r2SCAN on HSE06 geometries run on h-BN, beryllium-silicon pair (Be_B–Si_B), at the measured lattice, charge +1, spin 1/2, about C1 symmetry, nucleus: N with 2 B at 1.45 to 1.46 Å and 1 Be at 1.58 Å, with the most spin (remark: in a test radical the isotropic part was over 25% off the all-electron value) finished: isotropic ¹⁴N hfcc = 25.4 MHz, axial part b of the ¹⁴N hyperfine interaction (A∥ = a_iso + 2b) = 21.3 MHz
PBEsol on HSE06 geometries run on aluminum nitride AlN, calcium-titanium pair (Ca_Al–Ti_Al), charge -1, spin 1/2, about Cs symmetry, nucleus: N with 3 Al at 1.86 to 1.87 Å and 1 Ti at 2.05 Å, 2.05 Å from the atom with the most spin finished: isotropic ¹⁴N hfcc = -3.36 MHz, axial part b of the ¹⁴N hyperfine interaction (A∥ = a_iso + 2b) = 1.28 MHz, spin density integrated over the atom's Voronoi cell = 0.036 electrons
PBEsol on HSE06 geometries run on gallium nitride GaN, manganese-scandium pair (Mn_Ga–Sc_Ga), charge -1, spin 5/2, about Cs symmetry, nucleus: N with 3 Ga at 1.90 to 1.91 Å and 1 Mn at 2.07 Å, 2.07 Å from the atom with the most spin finished: isotropic ¹⁴N hfcc = 1.42 MHz, axial part b of the ¹⁴N hyperfine interaction (A∥ = a_iso + 2b) = 0.37 MHz, ¹⁴N NQCC = -1.32 MHz, spin density integrated over the atom's Voronoi cell = 0.089 electrons
PBEsol on HSE06 geometries run on orthorhombic Si₂N₂O [Cmc2₁, no. 36], boron-boron pair (B_Si–B_Si), charge -1, spin 1/2, about C1 symmetry, nucleus: N with 2 B at 1.68 to 1.69 Å and 1 Si at 1.79 Å, with the most spin finished: isotropic ¹⁴N hfcc = 21.5 MHz, axial part b of the ¹⁴N hyperfine interaction (A∥ = a_iso + 2b) = 32.8 MHz, ¹⁴N NQCC = 2.72 MHz, spin density integrated over the atom's Voronoi cell = 0.692 electrons